First-principles data

Al6Am4PoO12 (I-43m) by DFT-r2SCAN => spin polarisation at Fermi level 100 %